Simulation summary

Calculations on WNi6Zn (P4/mmm, #123) with r²SCAN yield a worst-axis resistivity scaling figure of merit ρ0 × λ of 47.1 ×10⁻¹⁶ Ω m².
Calculations on Sr3Ag2Fe2O5Se2 (I4/mmm) with r2SCAN shifted to the HSE06 gap yield a static index of refraction (electronic only) of 2.46, a high-frequency relative permittivity of 6.04, a n at 589 nm of 2.69, an optical birefringence (λ → ∞) of 0.098, a birefringence Δn at 589 nm of 0.089 and a lowest photon energy with direct absorption coefficient α_dir ≥ 1 μm⁻¹ of 2.39 eV.
With r2SCAN+U, we obtain for Mn3Ti(PO4)4 (Pm, #6) a K/μ of 1.16, a speed of sound (longitudinal) of 5.40 km s⁻¹, a transverse speed of sound of 3.42 km s⁻¹, an average speed of sound of 3.76 km s⁻¹, a Debye characteristic temperature of 491 K and an amorphous limit of the lattice thermal conductivity of 1.3 W m⁻¹ K⁻¹.
With r2SCAN+rVV10, we obtain for ordered Y2Se0.25S0.75 (R-3m, #166) an Y–S nearest-neighbor distance of 2.73 Å and an Y–Se nearest-neighbor distance of 2.80 Å.